DFT results

crystal & system & theory & remark & isotropic hfcc a(³¹P) [MHz] & dipolar ³¹P hyperfine coupling T (A∥ = A_iso + 2T) [MHz] \\
\hline
zinc-blende gallium monophosphide & Mg-Zn pair (Mg_Ga–Zn_Ga), charge -1, spin 1/2, about Cs symmetry, nucleus: P with 4 Ga at 2.35 to 2.37 Å, 3.73 Å from the atom with the most spin, mean of 2 alike & HSE06 & probably depends on the cell's size; the isotropic part lacks core polarization & 8.99 & 12.9 \\